Calculated properties

electron-impact dissociative attachment of ZrH3Cl gas forming ZrH2Cl and H⁻ | B2GP-PLYP-D3(BJ)//ωB97X-D3(BJ) (remark: not checked against measurements; a structure keeps a stray imaginary mode) | thermodynamic threshold energy at 0 K: 2.46 eV
the gas-phase dissociative ionization e⁻ + CH2=NH → HCNH + H⁺ + 2 e⁻, parent molecule: methanimine | B2GP-PLYP-D3(BJ)//ωB97X-D3(BJ) (remark: this method's mean absolute error is over its lab check's limit) | thermodynamic threshold energy at 0 K: 17.54 eV
gas-phase dissociative electron attachment e⁻ + BHMe2 → BHMe⁻ + CH3 | PBE0-D3(BJ)//ωB97X-D3(BJ) (remark: not checked against measurements) | thermodynamic threshold energy at 0 K: 4.49 eV
gas-phase electron-impact dissociative ionization MoO2Cl2(AsH3) + e⁻ → O⁺ + MoOCl2(AsH3) + 2e⁻ | r2SCAN-D4//ωB97X-D3(BJ) (remark: not checked against measurements; a ground state's spin is unsure) | thermodynamic threshold energy at 0 K: 19.70 eV
gas-phase dissociative ionization e⁻ + Hacac → CH3C(CH)OH + CH3CO⁺ + 2 e⁻, parent molecule: acetylacetone (enol) | CCSD(T)//ωB97X-D3(BJ) | thermodynamic threshold energy at 0 K: 11.61 eV
gas-phase dissociative electron attachment e⁻ + GeMe4 → GeMe3 + CH3⁻ | r2SCAN-D4//ωB97X-D3(BJ) (remark: not checked against measurements) | thermodynamic threshold energy at 0 K: 3.30 eV
gas-phase ion-pair formation e⁻ + SnH2Et → SnH2⁻ + C2H5⁺ + e⁻ | r2SCAN-D4//ωB97X-D3(BJ) (remark: not checked against measurements) | thermodynamic threshold energy at 0 K: 8.44 eV
gas-phase dissociative electron attachment e⁻ + c-C5HF7 → C5F7⁻ (SMILES FC1=[C]C(F)(F)C(F)(F)C1(F)F) + H, parent molecule: 1,3,3,4,4,5,5-heptafluorocyclopentene | PBE0-D3(BJ)//ωB97X-D3(BJ) (remark: not checked against measurements) | thermodynamic threshold energy at 0 K: 1.67 eV
the gas-phase dissociative ionization e⁻ + AlCl3(SMe2) → AlCl2(SMe2)⁺ + Cl + 2 e⁻ | PBE0-D3(BJ)//ωB97X-D3(BJ) (remark: not checked against measurements) | thermodynamic threshold energy at 0 K: 11.20 eV
gas-phase dissociative electron attachment e⁻ + SiCpMe2 → SiMe2⁻ + Cp | ωB97M-V//ωB97X-D3(BJ) (remark: not checked against measurements) | thermodynamic threshold energy at 0 K: 1.53 eV
the gas-phase dissociative electron attachment e⁻ + [LiF]2 → LiF⁻ + LiF | CCSD(T)//ωB97X-D3(BJ) (remark: not checked against measurements) | thermodynamic threshold energy at 0 K: 2.24 eV
gas-phase ion-pair formation e⁻ + HfCp(NH2) → Hf(NH2)⁺ + Cp⁻ + e⁻ | B2GP-PLYP-D3(BJ)//ωB97X-D3(BJ) (remark: not checked against measurements) | thermodynamic threshold energy at 0 K: 8.85 eV
gas-phase dissociative electron attachment e⁻ + EtCOOH → CH3CH2CO + OH⁻, parent molecule: propionic acid | PBE0-D3(BJ)//ωB97X-D3(BJ) (remark: not checked against measurements) | thermodynamic threshold energy at 0 K: 3.03 eV
the gas-phase dissociative electron attachment e⁻ + SO(OH)2 → S(OH)2 + O⁻, parent molecule: sulfurous acid | CCSD(T)//ωB97X-D3(BJ) (remark: not checked against measurements) | thermodynamic threshold energy at 0 K: 3.50 eV
electron-impact ion-pair formation from gas-phase NHCl giving NCl⁺ and H⁻ | ωB97M-V//ωB97X-D3(BJ) (remark: not checked against measurements) | thermodynamic threshold energy at 0 K: 13.36 eV
ionizing electron–GeCl2(NH2) collision in the gas phase that yields the GeCl2 cation, a neutral NH2 fragment and 2 free electrons | ωB97M-V//ωB97X-D3(BJ) (remark: not checked against measurements) | thermodynamic threshold energy at 0 K: 11.70 eV
the gas-phase dissociative electron attachment e⁻ + W(C2H4)(CO)5 → W(CO)5⁻ + C2H4 | r2SCAN-D4//ωB97X-D3(BJ) (remark: not checked against measurements) | thermodynamic threshold energy at 0 K: -0.95 eV
gas-phase ion-pair formation e⁻ + PMe2(OSiMe3) → PMe2⁺ + OSiMe3⁻ + e⁻ | PBE0-D3(BJ)//ωB97X-D3(BJ) (remark: not checked against measurements) | thermodynamic threshold energy at 0 K: 9.34 eV
gas-phase dissociative electron attachment e⁻ + SiMe(OMe)2 → SiMe(OMe) + OCH3⁻ | B2GP-PLYP-D3(BJ)//ωB97X-D3(BJ) (remark: not checked against measurements) | thermodynamic threshold energy at 0 K: 1.87 eV
gas-phase dissociative electron attachment e⁻ + SiHEt3 → SiEt3⁻ + H | r2SCAN-D4//ωB97X-D3(BJ) (remark: not checked against measurements) | thermodynamic threshold energy at 0 K: 2.96 eV
gas-phase dissociative electron attachment e⁻ + TeH(iPr) → TeH⁻ + iPr | CCSD(T)//ωB97X-D3(BJ) (remark: not checked against measurements) | thermodynamic threshold energy at 0 K: 0.06 eV
dissociative electron ionisation of an isolated TeO2Br molecule into TeO2⁺, atomic bromine and 2 outgoing electrons | CCSD(T)//ωB97X-D3(BJ) (remark: not checked against measurements; spin-contaminated) | thermodynamic threshold energy at 0 K: 11.48 eV
gas-phase electron-impact dissociative ionization CF3CH2CHF2 + e⁻ → H⁺ + CHF2CHCF3 + 2e⁻, parent molecule: 1,1,1,3,3-pentafluoropropane | CCSD(T)//ωB97X-D3(BJ) | thermodynamic threshold energy at 0 K: 18.07 eV
TaF3⁻ formation by electron attachment to gas-phase TaOF3 with loss of a neutral oxygen atom | CCSD(T)//ωB97X-D3(BJ) (remark: not checked against measurements) | thermodynamic threshold energy at 0 K: 7.17 eV
polar dissociation of an isolated CrI3 molecule by electron impact to isomerized CrI2⁺ and I⁻ | ωB97M-V//ωB97X-D3(BJ) (remark: not checked against measurements; unsure, as CCSD(T) disagrees) | thermodynamic threshold energy at 0 K: 7.29 eV
electron-impact dissociative attachment of CH3CCl3 gas forming CCl3CH2 and H⁻, parent molecule: 1,1,1-trichloroethane | ωB97M-V//ωB97X-D3(BJ) (remark: not checked against measurements) | thermodynamic threshold energy at 0 K: 3.62 eV
the gas-phase dissociative ionization e⁻ + C2F3Br → CF2CBr + F⁺ + 2 e⁻, parent molecule: bromotrifluoroethylene | ωB97M-V//ωB97X-D3(BJ) | thermodynamic threshold energy at 0 K: 22.50 eV
gas-phase dissociative ionization e⁻ + Mo(NtBu)Br → Mo(NtBu)⁺ + Br + 2 e⁻ | B2GP-PLYP-D3(BJ)//ωB97X-D3(BJ) (remark: not checked against measurements; spin-contaminated) | thermodynamic threshold energy at 0 K: 10.48 eV
gas-phase dissociative electron attachment e⁻ + TaCl(NMe2) → Ta(NMe2)⁻ + Cl | PBE0-D3(BJ)//ωB97X-D3(BJ) (remark: not checked against measurements; a ground state's spin is unsure) | thermodynamic threshold energy at 0 K: 4.80 eV
gas-phase DI channel e⁻ + CF3CH=CF2 → 2e⁻ + CF3CCF2 + H⁺, parent molecule: 1,1,3,3,3-pentafluoropropene | B2GP-PLYP-D3(BJ)//ωB97X-D3(BJ) (remark: this method's mean absolute error is over its lab check's limit) | thermodynamic threshold energy at 0 K: 18.59 eV
gas-phase electron-impact dissociative ionization CrH2 + e⁻ → H⁺ + CrH + 2e⁻ | ωB97M-V//ωB97X-D3(BJ) (remark: not checked against measurements) | thermodynamic threshold energy at 0 K: 15.59 eV
electron-impact ion-pair formation from gas-phase SnCl3Br giving SnCl3⁺ and Br⁻ | ωB97M-V//ωB97X-D3(BJ) (remark: not checked against measurements) | thermodynamic threshold energy at 0 K: 8.39 eV